Computed values

At the r2SCAN+rVV10 level, PdSb3Se6 (P21/m) shows a density of states at the Fermi level of 0.23 per eV per atom. According to DFT (r2SCAN), Sc4RhPd2Au (R-3m) has a total DOS at the Fermi energy calculated with SOC of 0.63 per eV per atom. According to DFT (r2SCAN), Pt3Cu2Zn (P-3m1) has a B0 of 210 GPa. At the r2SCAN+rVV10 level, PS2 (C2) shows a mean Bader atomic volume of phosphorus of 18.4 Å^3 and a mean Bader atomic volume of sulfur of 25.3 Å^3. According to DFT (r2SCAN), Sc3Pt2In3 (P-62m) has a density of states at the Fermi level of 0.56 per eV per atom. At the DFT (r2SCAN) level, TaNb2W8 (C2/m) shows a B0 of 280 GPa. At the DFT (r2SCAN) level, YNi4Cu8 (I4/mmm) shows a Drude plasma energy ħΩ_p of 3.83 eV, a root mean square (RMS) electron velocity on the Fermi surface of 3.84 ×10⁵ m/s, a ρ·λ of 14.1 ×10⁻¹⁶ Ω m², a ħω_p,min of 3.80 eV, a plasma frequency along the direction where it is highest of 3.84 eV and a figure of merit ρλ along the optimal transport axis of 13.6 ×10⁻¹⁶ Ω m². At the r2SCAN+rVV10 level, Rb2UTe3 (C2/m) shows a computed minimum direct band gap of 0.74 eV and a computed band gap with SOC of 0.53 eV. At the DFT (r2SCAN) level, Zr3FeZn (Fmmm) shows a maximum sphere-projected spin moment of 1.67 μB. At the DFT (r2SCAN) level, MgHf5Rh6 (Immm) shows a ρλ along the worst axis of 23.4 ×10⁻¹⁶ Ω m². According to DFT (r2SCAN), MnCoIr2 (I-4m2) has a real permittivity ε′ at 633 nm of -2.6 and an imaginary dielectric function ε2(633 nm) of 34. According to r2SCAN+rVV10, Zr2TaTe6 (C2/m) has an elastic constant C46 of 10.1 GPa. At the hybrid DFT (HSE06) level, Cu2HgGeTe2S2 (Fmm2) shows a computed minimum direct band gap of 0.56 eV, a computed band gap with SOC of 0.38 eV and a computed smallest same-k valence-to-conduction gap with SOC of 0.50 eV. According to r2SCAN+rVV10, NaAgRuBr6 (P-31c) has a mean Bader atomic volume of sodium of 8.9 Å^3, a mean Bader atomic volume of silver of 19.9 Å^3, a mean Bader atomic volume of ruthenium of 14.3 Å^3 and a mean Bader atomic volume of bromine of 32.8 Å^3. According to DFT (r2SCAN), Gd3MgPdCd2Ga2 (Amm2) has a Pd quadrupolar coupling constant CQ (absolute value) of 75.9 MHz, a highest Pd NQR frequency of 20.6 MHz, a principal EFG component Vzz at the Cd site of -1.50 ×10²¹ V/m², a ηQ(Cd) of 0.24, a principal EFG component Vzz at the Ga site of -5.80 ×10²¹ V/m² and a ηQ(Ga) of 0.39. At the DFT (r2SCAN) level, ScMg5Cu6 (Cmmm) shows a Sc 3d contribution to N(EF) in states per eV per Sc atom of 1.06 and a Cu 3d contribution to N(EF) in states per eV per Cu atom of 0.067.